With PBEsol at r²SCAN's lattice, we obtain for the complex formed by substitutional Si on the La site and substitutional N on the O site (Si(La)–N(O)) in hexagonal La2O3 (P-3m1) (q = -2 e, O site (CN = 6), C1 symmetry, approximately Cs) a ⟨d(Si–O)⟩ over 2 O neighbors of the defect Si of 1.782 Å and a nitrogen–silicon bond distance in the defect center of 1.812 Å.
Calculations on a C atom (in C4H11O3P; bonded to 3 H and C) of reacted BuPO3H2 (bonded to the surface, from which Cl came loose) on Cl–Si(100)(2×1) with one Si–Cl bond per dimer atom (coverage 0.42 × 10¹⁴ cm⁻²) with r²SCAN ΔSCF on r²SCAN+rVV10 geometries (remark: not checked against measurements; other products may be lower) yield a core-level C 1s binding-energy shift (relative to C bonded to 3 H and C in gaseous BuPO3H2) of -0.40 eV, an initial-state part of the C 1s shift (relative to C bonded to 3 H and C in gaseous BuPO3H2) of 0.62 eV and a final-state (screening) part of the C 1s shift (relative to C bonded to 3 H and C in gaseous BuPO3H2) of -1.02 eV.
Calculations on an O atom (neighbours Ga at 1.86 Å (which has 4 O), In at 2.07 Å (6 O), In at 2.09 Å (6 O); 2.92 Å from the defect) at an O vacancy (charge +2; the missing O was bonded to 4 In; nearest metals In at 2.5 Å, In at 2.6 Å, In at 2.7 Å, In at 2.8 Å and Ga at 2.9 Å) in amorphous In-Ga oxide (In:Ga = 3:1) with r²SCAN with half a core hole (remark: such values missed their lab check; a learned potential made the glass) yield an E_onset(with defect) − E_onset(without defect) for the same atom's O K-edge absorption of -0.59 eV and a ΔE_centroid (O K-edge XAS, relative to the same atom without the defect) of 0.41 eV.
With harmonic transition-state theory on rev-vdW-DF2, we obtain for the reaction CH2C(O)CHCO* + O* → CHC(O)CHCO* + OH* on Rh(100) (remark: this method missed its lab check on barriers) a log10 of the forward rate constant in s⁻¹ at 200 °C, per site at unit coverages of 0.2, a log10 of the forward rate constant in s⁻¹ at 300 °C, per site at unit coverages of 2.3, a log10 of the forward rate constant in s⁻¹ at 400 °C, per site at unit coverages of 3.8 and a log10 of the reverse rate coefficient in s⁻¹ per surface site at 300 °C, for unit coverages of the reacting species of 5.1.
With ωB97M-V/SMD//B3LYP-D4, we obtain for the second transition-state structure of Si-N bond rupture in aqueous Si(NH2)F2-NHSiH3 (Si₃N₄ cluster) by HF with added HCl (3 further explicit waters, etchant at 1 mol/L, its parts already together, associative path; at this point: 2 H transfers) a Wiberg bond order (WBO) of the silicon–nitrogen bond to the leaving group of 0.66, a central Si atomic charge (IAO) of 1.99 e and an IAO charge on the leaving N of -1.10 e.
With rev-vdW-DF2, we obtain for the reaction HCOOH* → HCO* + OH* on Ir(111) precovered with 2.9 CH2CHCH2 per nm² (1.03 nm² cell) (remark: this method missed its lab check on clean surfaces' barriers; any barrier to entering the layer is left out) a transition-state energy relative to the gas-phase reactant of -0.32 eV.
Calculations on technetium substituting for gallium in ZnGaInO4 (P2/m, monoclinic) (Ga and Zn ordered in rows, charge 0, spin 2, about Cs symmetry, nucleus: O with 2 Zn at 1.94 to 1.95 Å, 1 Ga at 2.02 Å and 1 Tc at 2.20 Å, 2.2 Å from the atom with the most spin) with HSE yield an isotropic ¹⁷O hyperfine constant A_iso of -22.0 MHz, an axial component of the ¹⁷O hyperfine tensor, (A∥ − A_iso)/2 of -2.55 MHz, a nuclear quadrupole coupling constant of ¹⁷O of 0.50 MHz, an EFG asymmetry parameter η of 0.02, a Voronoi spin population of the atom of 0.154 electrons and a s contribution to the site's PAW-sphere spin magnetisation of 0.010 electrons.
Calculations on SnO2 (P42/mnm) with Se on 1.04% of the O sites (5.7×10²⁰ cm⁻³) (periodic array of neutral dopants, at the undoped r2SCAN lattice, site symmetry m, no spin-orbit coupling) with TASK on r²SCAN geometries (remark: not checked against measurements) yield a calculated EC − EV of the undoped host of 2.654 eV.
Calculations on vacancy-compensated Ba-doped Pca2₁ Hf0.5Zr0.5O2, Ba on 3.12% of cation sites and vacancies on 1.56% of O sites ((111) film with εxx = εyy = 0% in the film plane, one Zr16Hf15BaO63 SQS supercell, homogeneous reversal via space group Pbcm, O atoms traversing the cation planes) with HSE06 on r²SCAN+rVV10 geometries (remark: not checked against measurements) yield a polarization reversal barrier of 170.1 meV per formula unit.
Calculations on an O atom (bonded to 4 In at 2.05 to 2.53 Å) in amorphous 3:1:1 indium-gallium-zinc oxide (pristine, quenched model 7) with LAK on r²SCAN geometries (remark: such values missed their lab check; a learned potential made the glass) yield an electric quadrupole coupling constant C_Q of the O-17 nucleus of -2.15 MHz.
Calculations on a Si vacancy with added 2 H near the interface of SiO2 on the polar faces of 4H-SiC (in the 4H-SiC, 0.7 Å away from interface 1 with SiO2, Si face (0001)) with r²SCAN (remark: one site in one model; shallow levels aren't counted; a broken-symmetry spin state) yield a thermodynamically stable charge state with EF at the 4H-SiC valence band maximum of 0.00 e and a stable defect charge in the n-type limit (EF = E_CBM) of 4H-SiC of -2 e.
With r²SCAN, we obtain for CdSe (P6_3mc) (wurtzite, uniaxial tension along [10-10], all other stress components relaxed) a relative change in volume ΔV/V0 under 1% tensile strain of 0.3 %, a relative change in volume ΔV/V0 under 2.5% tensile strain of 0.7 %, a relative change in volume ΔV/V0 under 5% tensile strain of 1.3 %, a relative change in volume ΔV/V0 under 7.5% tensile strain of 1.8 %, a relative change in volume ΔV/V0 under 10% tensile strain of 2.4 % and a relative change in volume ΔV/V0 under 12.5% tensile strain of 3.0 %.
With r²SCAN, we obtain for substitutional Hf on the In site (Hf(In)) in InP (charge state +1) an average Bader charge of 4 P atoms 2.5 Å from the defect center of -1.04 e and an average Bader charge of 12 In atoms 4.2 Å from the defect center of 0.83 e.
With LDA, we obtain for In-Lu codoped zincblende AlN with 4.17% and 4.17% of the cations replaced, respectively (zero external stress, random alloy modelled by one Al44In2Lu2N48 SQS) (remark: the same calculation in HSE06 missed its lab check) a calculated electronic band gap (counting any defect levels) of 3.03 eV.
Calculations on the gas-phase abstraction Rh(MeCp)(chd) + O → Rh(cyclo[CH2CHCHCHCHCH])(MeCp) + OH (chd: 1,3-cyclohexadiene) with r²SCAN-D4//ωB97X-D3(BJ) (remark: the same calculation in ωB97M-V missed its lab check on transition metals' reaction enthalpies) yield an enthalpy of reaction at 298 K of -100.4 kJ/mol.
Calculations on B on Si's site next to P on Si's site in HfSiO4 (I41/amd) (charge +1, spin 1/2, about Cs symmetry, nucleus: B with 4 O at 1.45 to 1.62 Å, part of the defect, 1.62 Å from the atom with the most spin) with PBEsol on HSE06 geometries yield an isotropic ¹¹B hyperfine coupling constant of -13.1 MHz, an A_dip(¹¹B) (A∥ = A_iso + 2A_dip) of 1.53 MHz, a CQ(¹¹B) of 1.22 MHz and a Voronoi spin population of the atom of -0.013 electrons.